DFT results

crystal & symmetry & system & method & remark & result \\
\hline
MoIr & - & (110) film, about 10 Å thick ({100} on the underlying cubic axes) & HSEsol & - & computed band gap 0.00 eV \\
Fe3Ni & R-3m & neutral Ni vacancy, 32-atom cell, Ni-rich & DFT-PBEsol & - & defect formation energy 1.93 eV \\
MoPt5Cu4 & P4/mmm & - & DFT-PBEsol & - & density of states within about 0.2 eV of the Fermi level 0.781 states/eV per atom \\
PbScBa$_2$O$_6$ & Fm$\bar{3}$m & neutral scandium monovacancy, 40-atom cell & hybrid DFT (HSE06) & doubtful: the average over energy may be far from the value at the Fermi level itself, and can even change the other way & density of states within about 0.4 eV of the Fermi level 0.558 states/eV per atom \\
InPd$_3$ & Pm$\bar{3}$m & tantalum dopant on an indium site, 1 in 8 & DFT (r2SCAN) & - & density of states within about 0.4 eV of the Fermi level 0.588 states/eV per atom \\
Mg2YAg & Imm2 & - & DFT (r2SCAN) & - & elastic Debye temperature 287.4 K \\
CuPt$_6$Cr & Fm$\bar{3}$m & neutral chromium antisite on the copper site, 32-atom cell & DFT-PBEsol & - & density of states within about 0.4 eV of the Fermi level 1.076 states/eV per atom; spin polarisation near the Fermi level 34.76 %; largest spin moment on one atom 2.374 μB \\
FeAl6 & Cmcm & Na substituting for Al (site 2 of 3), 1 in 24 & DFT (r2SCAN) & - & density of states within about 0.4 eV of the Fermi level 0.282 states/eV per atom \\